{"compound": "Mo(110) (clean surface)", "system": "surface Mo atom (bonded to 10 Mo, and to C of the adsorbate; 0.1 Å above the adsorbate-free surface's top heavy atom) beside the adsorbed product of the step OMe* → H2C=O* + H* (earlier: OMe is adsorbed alone), θ = 0.89 nm⁻²", "method": "r2SCAN on r2SCAN+rVV10 geometries", "remark": "the product may have lower forms", "Bader charge of Mo (ground state) [e]": 0.17, "Bader charge of Mo (with the core hole, counting its charge) [e]": -0.26}